Simulation summary

1. MgSc$_2$Pt$_2$ intermetallic (P4/mbm, #127): PBEsol density of states N(E) averaged over approximately E$_F$ ± 0.4 eV 0.725 states/eV per atom
2. ordered InP$_{0.2}$As$_{0.8}$ (I4/mmm, #139), (100) surface, slab thickness = 7.9 Å: LDA work function Φ 5.01 eV
3. Ge3Si2C3 (Fmm2), neutral C-on-Ge antisite (next to 2 Ge and 2 Si), 40-atom cell: r2SCAN calculated widest gap in the density of states around E$_F$ 0.730 eV, calculated energy separation between the highest filled and lowest empty states 0.730 eV
4. Zr$_2$NbVO$_8$F$_2$ (Cm, #8): MS2 (remark: doubtful: it includes the strain energy of another functional's geometry) ΔH$_f$ -3.00 eV/atom